{"compound": "thermal ALD of CuAl2 on Al/Cu-terminated θ-CuAl2(101) from [Cu(iPr-amd)]2, then Al(CH3)3", "system": "doses: 10 Pa for 2 s then 100 Pa for 10 s, with 5 s purges, iPr-amd: N,N'-diisopropylacetamidinate", "method": "a mean-field microkinetic model on rev-vdW-DF2 (worse than guessing on published processes)", "remark": "this model missed its lab check; growth from the precursor alone may be false; the precursor already loosens a ligand as it lands; the model has no sink for the precursor's carbon, so any that stays limits growth; saturation is unsure, as dense layers rebuild the surface; unlimited, CVD-like growth from an endless supply of gas, off the film's composition, with solid C favoured; the amount may depend on the film's assumed reach; the co-reactant alone keeps depositing its own metal", "net growth per cycle of aluminum at a deposition temperature of 400 °C [atoms/nm²]": 640, "net growth per cycle of copper at a deposition temperature of 400 °C [atoms/nm²]": 47}
{"compound": "thermal atomic layer deposition of NiAl from Ni(CO)₄, followed by AlI₃ and then H₂, on the Al-terminated NiAl(100) surface", "system": "doses: 10 Pa for 2 s then 100 Pa for 10 s then 100 Pa for 10 s, with 5 s purges", "method": "a mean-field microkinetic model on optB88-vdW//rev-vdW-DF2 (worse than guessing on published processes)", "remark": "this model missed its lab check; growth from the precursor alone may be false; the model has no sink for the precursor's carbon, so any that stays limits growth; saturation is unsure, as dense layers rebuild the surface; unlimited, CVD-like growth from an endless supply of gas, off the film's composition, with solid C favoured; the precursor alone deposits more if its residues can form a compound; not yet steady", "net growth per cycle of aluminum at a deposition temperature of 200 °C [atoms/nm²]": 0.00, "net growth per cycle of nickel at a deposition temperature of 200 °C [atoms/nm²]": 12}